Calculated properties

* Y₃Co₂Ga [P4/mmm], (001)-plane biaxial strain: -0.75%: r2SCAN lowest optical phonon at the zone centre (negative if imaginary) 78.06 cm⁻¹
* Zn₅S₂SeTe₂ [Cm], under biaxial strain of +2% in the (001) plane, other dimensions fixed: r2SCAN lowest optical phonon at the zone centre (negative if imaginary) 54.68 cm⁻¹